HSE06 predicts that SnSi2C2 in R3m has a computed bandgap energy of 0.00 eV. MACE-MPA-0 (machine-learned potential) predicts that MgTaRuCu in F-43m has an E_form of -0.08 eV atom⁻¹.